{"formula": "trigonal ordered Cd0.25Zn0.75S", "sg": "P3m1", "case": "neutral Zn-site vacancy (site 2 of 3), 32-atom cell, from the pure elements", "xc": "PBE", "remark": "doubtful: it includes the strain energy of another functional's geometry", "formation energy [eV]": 3.77}
{"formula": "AlGaP2", "sg": "P-4m2", "case": "neutral P-on-Ga antisite, 32-atom cell, from the pure elements", "xc": "PBEsol", "formation energy [eV]": 2.50}
{"formula": "wolframite-type indium tantalate", "case": "neutral In antisite on the Ta site, 24-atom cell, from the pure elements", "xc": "r2SCAN", "remark": "doubtful: it includes the strain energy of another functional's geometry", "formation energy [eV]": 9.71}
{"formula": "hexagonal manganese diboride", "sg": "P6/mmm", "case": "neutral interstitial C atom, 24-atom cell, B-rich", "xc": "LDA", "remark": "not the ground state; doubtful: it includes the strain energy of another functional's geometry", "formation energy [eV]": 4.27}
{"formula": "gamma-GaSe", "sg": "R3m", "case": "neutral Ga vacancy (site 1 of 2), under -1% of biaxial strain in the (0001) plane, 28-atom cell, Ga-rich", "xc": "PET-OMat-S+D3(BJ) (machine-learned potential)", "formation energy [eV]": 2.17}
{"formula": "hexagonal K6MgO4", "sg": "P63mc", "case": "neutral interstitial Li atom, 44-atom cell, from the pure elements", "xc": "PBEsol", "formation energy [eV]": 1.14}
{"formula": "monoclinic GaAl2BAs4", "sg": "Cm", "case": "neutral Al-site vacancy (site 2 of 2), 32-atom cell, from the pure elements", "xc": "r2SCAN", "remark": "doubtful", "formation energy [eV]": 3.14}
{"formula": "In2GaAl2P5", "sg": "Cm", "case": "neutral In-on-Al antisite (site 1 of 2), 30-atom cell, from the pure elements", "xc": "PBE", "formation energy [eV]": 0.82}
{"formula": "hexagonal Na3Sb", "sg": "P63/mmc", "case": "neutral Sb vacancy, 24-atom cell, Na-rich", "xc": "PBE", "formation energy [eV]": 0.91}
{"formula": "monoclinic MgCdZn4O6", "sg": "Cm", "case": "neutral Zn-site vacancy (site 3 of 4), 36-atom cell, from the pure elements", "xc": "MACE-MPA-0 (machine-learned potential)", "formation energy [eV]": 4.23}
{"formula": "monoclinic RuNiSi", "sg": "Pm", "case": "neutral Si antisite on the Ru site (site 1 of 4), 24-atom cell, from the pure elements", "xc": "PBEsol", "formation energy [eV]": 0.22}
{"formula": "ThHf2O6", "sg": "P-31m", "case": "neutral Li interstitial, 27-atom cell, from the pure elements", "xc": "r2SCAN", "formation energy [eV]": 0.91}
{"formula": "rhombohedral ordered In0.5Ga0.5Te", "sg": "R-3m", "case": "neutral In-site vacancy, 28-atom cell, from the pure elements", "xc": "PBEsol", "remark": "doubtful", "formation energy [eV]": 0.64}
{"formula": "trigonal CdHgZn6S8", "sg": "P3m1", "case": "neutral S-site vacancy (site 4 of 8), 48-atom cell, from the pure elements", "xc": "PET-MAD-S 1.6 (machine-learned potential)", "formation energy [eV]": 4.21}
{"formula": "rhombohedral ordered Sn0.125Ge0.25Si0.625", "sg": "R3m", "case": "neutral interstitial Si, 32-atom cell, from the pure elements", "xc": "PBE", "remark": "doubtful", "formation energy [eV]": 2.95}
{"formula": "monoclinic ordered Si0.25Ge0.75S2", "sg": "C2", "case": "neutral S-site vacancy (site 2 of 4), 24-atom cell, from the pure elements", "xc": "optB86b-vdW", "remark": "doubtful: it includes the strain energy of another functional's geometry", "formation energy [eV]": 2.17}
{"formula": "trigonal YPtIn", "sg": "P31m", "case": "neutral Pt-site vacancy (next to 3 In and 6 Y), 27-atom cell, from the pure elements", "xc": "MACE-MPA-0 (machine-learned potential)", "formation energy [eV]": 2.64}
{"formula": "monoclinic InGa4Al2Sb7", "sg": "Cm", "case": "neutral In antisite on the Ga site (site 4 of 4), 42-atom cell, from the pure elements", "xc": "WC", "remark": "doubtful: it includes the strain energy of another functional's geometry", "formation energy [eV]": 0.19}
{"formula": "CsRbGeF6", "sg": "F-43m", "case": "neutral Cs vacancy, 36-atom cell, from the pure elements", "xc": "PBE", "formation energy [eV]": 7.13}
{"formula": "HfSiC2", "sg": "R3m", "case": "neutral Hf-on-Si antisite, under +2.25% of biaxial strain in the (0001) plane (on the ordered crystal's own axes), 28-atom cell, from the pure elements", "xc": "SevenNet-0 (machine-learned potential)", "formation energy [eV]": -0.63}
{"formula": "monoclinic Zn3S2Se", "sg": "Cm", "case": "neutral S-site vacancy (site 4 of 4), 36-atom cell, from the pure elements", "xc": "PBEsol", "formation energy [eV]": 3.75}
{"formula": "tungsten disulfide", "case": "neutral S-site vacancy in a sheet, 36-atom cell, W-rich", "xc": "PBE", "formation energy [eV]": 1.58}
{"formula": "hexagonal NbMoS2Se2", "sg": "P-6m2", "case": "neutral Mo-site vacancy, 24-atom cell, from the pure elements", "xc": "r2SCAN+D3(BJ)", "formation energy [eV]": 5.50}
{"formula": "Ga4TeSe3", "sg": "P3m1", "case": "neutral Te vacancy, 32-atom cell, from the pure elements", "xc": "PET-OMat-S (machine-learned potential)", "remark": "doubtful: it includes the strain energy of another functional's geometry", "formation energy [eV]": 1.52}
{"formula": "zirconium carbosulfide MAX phase", "case": "neutral S-site vacancy, 32-atom cell, from the pure elements", "xc": "PBEsol", "formation energy [eV]": 4.34}
{"formula": "rhombohedral ordered Ge0.125Si0.875", "sg": "R3", "case": "neutral Ge antisite on the Si site (site 2 of 3), 32-atom cell, Si-rich", "xc": "PBEsol", "formation energy [eV]": -0.99}
{"formula": "ordered InSe0.5S0.5", "case": "neutral In-site vacancy (next to 1 In and 3 S) in a sheet, 36-atom cell, from the pure elements", "xc": "MACE-MPA-0 (machine-learned potential)", "formation energy [eV]": 2.77}
{"formula": "TiTaNbC3", "sg": "P3m1", "case": "neutral Ti vacancy, 24-atom cell, from the pure elements", "xc": "PBE", "formation energy [eV]": 6.28}
{"formula": "tetragonal In2GaAlN4", "sg": "I-4", "case": "neutral interstitial Ga, 32-atom cell, from the pure elements", "xc": "LDA", "remark": "doubtful: it includes the strain energy of another functional's geometry", "formation energy [eV]": 5.35}
{"formula": "trigonal ordered WS0.25Se1.75", "sg": "P3m1", "case": "neutral interstitial H atom, 36-atom cell, from the pure elements", "xc": "PET-OMat-S+D3(BJ) (machine-learned potential)", "formation energy [eV]": 0.47}
{"formula": "trigonal Ge3Si2C", "sg": "P3m1", "case": "neutral Ge-site vacancy (next to 3 Ge and 1 Si), 24-atom cell, from the pure elements", "xc": "PET-OMat-S (machine-learned potential)", "formation energy [eV]": 1.37}
{"formula": "rhombohedral PdNiSi4", "sg": "R-3m", "case": "neutral Si-site vacancy (10-fold site), 24-atom cell, from the pure elements", "xc": "MACE-MPA-0 (machine-learned potential)", "remark": "doubtful: it relaxed to a cell whose proportions differ from the given one's by over 8%", "formation energy [eV]": 0.46}